Simulation summary

MS-PBEl predicts that the YSc2Pd4In(10-10) surface in R-3m, No. 166 (slab thickness = 6.7 Å) has a computed band gap of 0.00 eV.
HSE12s gives YCo4Sn2Ge4 in I-42m, No. 121 a computed band gap of 0.00 eV.
HISS predicts that Ir4Al3Sn3 in P2/m, No. 10 has a computed band gap of 0.00 eV.
In the lab, bulk Tl3AsSe3 (R3m) shows a band gap of 1.3 eV. HSE06@PBE predicts that the (11-20) surface plane of thallium arsenic selenide (Tl3AsSe3) in R3m, No. 160 (slab thickness = 14.7 Å) has a computed band gap of 1.55 eV.
PBEsol gives the MoPd3(11-20) surface in R-3m, No. 166 (slab thickness = 5.5 Å) a computed band gap of 0.00 eV.
PBEsol gives the ordered Ge0.75Si0.25(110) surface in I-42d, No. 122 (4.0 Å layer with hydrogen surface passivation) a computed band gap of 2.00 eV.
HSE06 gives CaPtZnAl2 in I4mm a computed band gap of 0.00 eV.
LDA gives the Ga2Al3As4Sb(010) surface in Imm2, No. 44 (slab thickness = 4.1 Å) a computed band gap of 1.19 eV.